Computed values

r²SCAN run on Ge in I4/mmm finished: EFG V_zz (Ge) = 2.71 ×10²¹ V/m², quadrupole asymmetry parameter for germanium = 0.02, absolute value of the nuclear quadrupole coupling constant of germanium = 12.8 MHz, highest pure quadrupole resonance frequency of germanium = 2.14 MHz